Calculated properties

CsPbF3 (Pm-3m) (on the lattice of CsCaF3) was studied in PBE (remark: doubtful), where its hole mass (harmonic mean over directions) equals 0.248 m_e.
Mg2Zn3O5 (Imm2) was studied in MACE-MPA-0 (machine-learned potential), where its lowest optical phonon at the zone centre (negative if imaginary) equals 83.36 cm⁻¹.
Within PBEsol, rhombohedral MgZn₅O₆ (R3) (-3% (101̄0) biaxial strain) is found to have a mean electron mass of 0.19 m_e.
cubic La₂CoSnO₆ (Fm3̄m) (P = 10 GPa) was studied in HSE06, where its largest spin moment on one atom equals 0.821 μB.